r²SCAN+rVV10 with HSE06 band edges gives AlGaN₂(100) [wurtzite (11-20)] deposited on ZnSnF₆(01-12) a VBO (AlGaN₂ − ZnSnF₆) of 2.58 eV and a CBO (AlGaN₂ − ZnSnF₆) of 0.643 eV.
r²SCAN+rVV10 with HSE06 band edges gives NaBr(110) deposited on Bi₁₂SiO₂₀(110) a VBO (NaBr − Bi₁₂SiO₂₀) of -0.0995 eV and a CBO (NaBr − Bi₁₂SiO₂₀) of 1.87 eV.
r²SCAN+rVV10 with HSE06 band edges gives BaO(100) deposited on KDyS₂(10-11) (remark: 4f levels left out) a VBO (BaO − KDyS₂) of 1.56 eV and a CBO (BaO − KDyS₂) of 1.62 eV.
r²SCAN+rVV10 with HSE06 band edges gives tetragonal ZrO₂(101) deposited on hexagonal MoS₂(0001) a VBO (ZrO₂ − MoS₂) of -2.47 eV and a CBO (ZrO₂ − MoS₂) of 1.78 eV.
r²SCAN+rVV10 with HSE06 band edges gives RhF₃(0001) deposited on SnSe(100) (Pnma) a VBO (RhF₃ − SnSe) of -1.62 eV and a CBO (RhF₃ − SnSe) of 0.604 eV.
r²SCAN+rVV10 with HSE06 band edges predicts that Bi₂Te₃(0001) deposited on CuBS₂(101) has a VBO (Bi₂Te₃ − CuBS₂) of -0.0402 eV and a CBO (Bi₂Te₃ − CuBS₂) of -2.51 eV.
r²SCAN+rVV10 with HSE06 band edges predicts that ZnTe(110) deposited on SiO₂(100) (P4₁2₁2) has a VBO (ZnTe − SiO₂) of 3.06 eV and a CBO (ZnTe − SiO₂) of -2.46 eV.
r²SCAN+rVV10 with HSE06 band edges predicts that CdCl₂(0001) deposited on Na₂Te(111) has a VBO (CdCl₂ − Na₂Te) of -4.38 eV and a CBO (CdCl₂ − Na₂Te) of -2.24 eV.
r²SCAN+rVV10 with HSE06 band edges gives SrSi₆N₈(100) deposited on ScAlO₃(110) a VBO (SrSi₆N₈ − ScAlO₃) of 1.54 eV and a CBO (SrSi₆N₈ − ScAlO₃) of -0.550 eV.
r²SCAN+rVV10 with HSE06 band edges gives KZnF₃(100) deposited on PbZrO₃(100), lattice match 3 a VBO (KZnF₃ − PbZrO₃) of -2.63 eV and a CBO (KZnF₃ − PbZrO₃) of 0.212 eV.
r²SCAN+rVV10 with HSE06 band edges predicts that tetragonal GeO₂(100) deposited on Te₂SO₇(010) has a VBO (GeO₂ − Te₂SO₇) of 0.949 eV and a CBO (GeO₂ − Te₂SO₇) of -0.127 eV.
r²SCAN+rVV10 with HSE06 band edges gives WO₃(001) deposited on HgF₂(100) a VBO (WO₃ − HgF₂) of 0.798 eV and a CBO (WO₃ − HgF₂) of -0.0224 eV.